Simulation summary

V3CoS6 (#182)
functional: HSE06 hybrid DFT
computed min. direct gap: 0.66 eV

Ca2Te2O7 (#8)
functional: r2SCAN meta-GGA
remark: elastically unstable
single-crystal elastic constant C44: 15.5 GPa
single-crystal elastic constant C55: 52.3 GPa
single-crystal elastic constant C66: 29.0 GPa
single-crystal elastic constant C15: 19.1 GPa
single-crystal elastic constant C25: 11.4 GPa
single-crystal elastic constant C35: 5.6 GPa

CrSrNaH6 (#216)
functional: r2SCAN meta-GGA
V_zz at the Na nucleus: 0.00 ×10²¹ V/m²
V_zz at the Sr nucleus: 0.02 ×10²¹ V/m²
strontium electric field gradient (EFG) asymmetry parameter: 0.00
abs(C_Q) for Sr: 0.147 MHz
highest nuclear quadrupole resonance frequency of strontium: 0.024 MHz
V_zz at the Cr nucleus: 0.009 ×10²¹ V/m²

MnCr2Ti3P6O24 (#1)
functional: r²SCAN+U
mean Bader effective charge Q_B of Mn: 1.63 e
mean Bader effective charge Q_B of Cr: 1.60 e
mean Bader effective charge Q_B of Ti: 2.48 e
mean Bader effective charge Q_B of P: 3.90 e
mean Bader effective charge Q_B of O: -1.49 e

PtMn2Se6 (#12)
functional: r²SCAN+rVV10
bulk-to-shear modulus ratio: 1.88
longitudinal speed of sound: 3.07 km s⁻¹
transverse sound velocity: 1.72 km s⁻¹
Debye sound velocity v_D: 1.91 km s⁻¹
T_D: 203 K
κ_L,min: 0.46 W/m·K

IrLaB (#64)
functional: r2SCAN meta-GGA
Drude plasma frequency: 2.58 eV
r.m.s. Fermi speed: 3.32 ×10⁵ m/s
electrical resistivity times electron MFP: 25.6 ×10⁻¹⁶ Ω m²
min. plasma freq.: 2.43 eV
maximum plasma frequency: 2.80 eV
product of bulk resistivity and mean free path (ρ_0λ) along the optimal axis: 21.9 ×10⁻¹⁶ Ω m²

ScInSn2 (P4/mmm)
functional: r2SCAN meta-GGA
occupation n_5s per Sn atom: 1.5
centroid of the occupied Sn 5s PDOS (E_F = 0): -7.17 eV
occupation n_5p per Sn atom: 2.6
centroid of the occupied Sn 5p PDOS (E_F = 0): -3.47 eV

C24H20Mn3N10O10 (P-1)
functional: r²SCAN+rVV10
300 K effective density of valence-band states N_V: 6.9e+20 cm⁻³
energy separation to the next valence band of the same spin: 0.00 eV
absolute energy difference between the majority- and minority-spin VBMs: 0.12 eV

RuMgO4 (#13)
functional: r2SCAN meta-GGA
average Bader volume per Mg atom: 4.7 Å³
average Bader volume per Ru atom: 9.4 Å³
average Bader volume per O atom: 12.6 Å³

Ba3In2P4 (C2/c)
functional: r²SCAN+rVV10
V_zz at the In nucleus: 1.98 ×10²¹ V/m²
indium electric field gradient (EFG) asymmetry parameter: 0.67
abs(C_Q) for In: 36.9 MHz
highest nuclear quadrupole resonance frequency of indium: 5.92 MHz

NbFeRbSe3 (#11)
functional: r²SCAN shifted to the HSE06 gap
refractive index n_b at 589 nm: 2.76
n(589 nm) at 8° from the a axis: 2.84
index of refraction at 589 nm almost perpendicular to the ab-plane: 2.97

NbV8Al2 (C2/m)
functional: r2SCAN meta-GGA
enthalpy of formation: -0.1 eV per atom

AgLiS (#70)
functional: HSE06 hybrid DFT
computed min. direct gap: 2.23 eV
computed band gap in the presence of spin-orbit coupling: 2.21 eV

Ce (#63)
functional: r2SCAN meta-GGA
enthalpy of formation: 0.0 eV per atom

CeNa2RbCl6 (#146)
functional: r²SCAN+U shifted to the HSE06 gap
energy at which direct absorption first reaches 1 per micrometre: 6.49 eV
computed absorption edge offset above E_g: 1.62 eV
energy at which direct absorption first reaches 10 per micrometre: 7.77 eV
coefficient of direct absorption for 589 nm light: 0.00 per μm
theoretical maximum power conversion efficiency of a 0.5 μm thick solar cell from direct absorption: 0.0 %

Y3PdGa3 (C2/m)
functional: r2SCAN meta-GGA
enthalpy of formation: -0.8 eV per atom

Ag5TeS6 (#12)
functional: r2SCAN meta-GGA
DOS at the Fermi level: 0.57 per eV per atom

Ac2TbNa3S6 (#12)
functional: r²SCAN+rVV10
d_NN(Tb–S): 2.78 angstrom
d_NN(Na–S): 2.85 angstrom
d_NN(Ac–S): 2.94 angstrom

Pd15PtIn4 (P4/mmm)
functional: r2SCAN meta-GGA
450 nm reflectance: 61 %
550 nm reflectance: 64 %
633 nm reflectance: 61 %
650 nm reflectance: 61 %

SrCdMn2Cl8 (P2/m)
functional: r²SCAN+U+rVV10
d_NN(Mn–Cl): 2.53 angstrom
d_NN(Cd–Cl): 2.61 angstrom
d_NN(Sr–Cl): 2.83 angstrom

PbSnWO6 (P-31c)
functional: r²SCAN with spin–orbit coupling
VB spin splitting: 0.00 meV
α (VB spin splitting): 0.00 eV Å
energy separation of the spin-split conduction bands: 0.00 meV
conduction-band spin-splitting coefficient α: 0.00 eV Å

Pt2PdCdO6 (#65)
functional: r2SCAN meta-GGA
computed direct band gap with SOC: 0.87 eV

AcLiFr2Br6 (#225)
functional: HSE06 hybrid DFT
computed E_gap: 5.4 eV

UTl3F7 (#8)
functional: r²SCAN+U
occupation n_5f per U atom: 2.6
DOS-weighted average of E − E_VBM over occupied U 5f states: -1.11 eV
occupation n_2p per F atom: 5.5
DOS-weighted average of E − E_VBM over occupied F 2p states: -4.67 eV

Pb2TiO7Se2ClF (#4)
functional: r2SCAN meta-GGA
abs(C_Q) for Cl: 4.45 MHz
highest nuclear quadrupole resonance frequency of chlorine: 2.28 MHz
V_zz at the F nucleus: 4.93 ×10²¹ V/m²
fluorine electric field gradient (EFG) asymmetry parameter: 0.24

CaLiP (#62)
functional: r²SCAN shifted to the HSE06 gap
long-wavelength limit of the optical refractive index n_∞: 2.68
high-frequency dielectric constant: 7.16
589 nm refractive index: 3.00
zero-frequency electronic birefringence Δn(0): 0.029
Δn at 589 nm: 0.034
energy at which direct absorption first reaches 1 per micrometre: 2.54 eV

Ga3Mg6La2 (#189)
functional: r2SCAN meta-GGA
d_NN(Mg–Ga): 2.69 angstrom
d_NN(La–Mg): 3.39 angstrom

SrCeAgSe2S (Cmcm)
functional: r²SCAN+rVV10 shifted to the HSE06 gap
computed absorption edge offset above E_g: 0.55 eV
energy at which direct absorption first reaches 10 per micrometre: 4.56 eV
coefficient of direct absorption for 589 nm light: 0.00 per μm
theoretical maximum power conversion efficiency of a 0.5 μm thick solar cell from direct absorption: 2.7 %

Au3Pd12Mo (#123)
functional: r2SCAN meta-GGA
enthalpy of formation: -0.1 eV per atom

TiAsTe (#71)
functional: r2SCAN meta-GGA
occupation n_5s per Te atom: 1.8
centroid of the occupied Te 5s PDOS (E_F = 0): -11.59 eV
occupation n_5p per Te atom: 4.2
centroid of the occupied Te 5p PDOS (E_F = 0): -3.31 eV

Bi2ZnSrK2 (#26)
functional: r²SCAN+rVV10
occupation n_3p per K atom: 6.0
centroid of the occupied K 3p PDOS (E_F = 0): -15.39 eV
occupation n_3d per Zn atom: 10
centroid of the occupied Zn 3d PDOS (E_F = 0): -7.25 eV
occupation n_6s per Bi atom: 1.8
centroid of the occupied Bi 6s PDOS (E_F = 0): -10.36 eV

AgCu2GeSe4 (I-42m)
functional: r2SCAN meta-GGA
mean imaginary part of the interband dielectric function from 800 to 2500 nm: 6.4